Computed values

* diamond cubic Si [Fd-3m, no. 227], (H_i–Pd_Si) defect complex, charge 0, spin 1/2, about C1 symmetry, nucleus: Si with 4 Si at 2.34 to 2.36 Å, 5.97 Å from the atom with the most spin: PBEsol on HSE06 geometries (remark: the isotropic part lacks core polarization) ²⁹Si isotropic hyperfine coupling constant -20.7 MHz, anisotropic part b of the silicon-29 hyperfine interaction (where A∥ = a + 2b) -3.85 MHz